DFT results

SiOCH model surface of methylated a-SiO2 (2.8 Si-CH3/nm², 1.4 OH/nm²), reaction OH* + EtOH → OEt* + H2O (EtOH = ethanol), A = 1.45 nm², P = 10 Pa; transition-state theory on ωB97M-V//r²SCAN+rVV10 (remark: r2SCAN+rVV10 missed its lab check on sticking probabilities; one patch of a glass that a learned potential made; the slab may have a lower form; with estimated vibrations); Arrhenius activation energy of the reaction from the adsorbed state at 250 °C: 1.24 eV; log10 of the rate constant from the adsorbed state in s⁻¹ at 250 °C: -0.3; log10(k_−1/s⁻¹) for the reverse step at 250 °C: 3.0; log10 of the probability of reaction per gas-surface collision at 250 °C: -10.4
amorphous Si3N4 with 4.3 NH2 and 4.3 NH per nm², reaction N-H* + SiPh(OMe)3 → N-SiPh(OMe)2* + MeOH (SiPh(OMe)3 = trimethoxy(phenyl)silane), 1.16 nm² cell, gas at 10 Pa; transition-state theory on rev-vdW-DF2//r²SCAN+rVV10 (remark: this method missed its lab check on sticking probabilities; its edge-sharing tetrahedra may be unusually reactive; one patch of a glass that a learned potential made; the adsorbed and transition states count from slightly different forms of the surface; the slab has a lower form); Arrhenius activation energy of the reaction from the adsorbed state at 250 °C: 1.17 eV; log10 of the rate constant from the adsorbed state in s⁻¹ at 250 °C: -0.5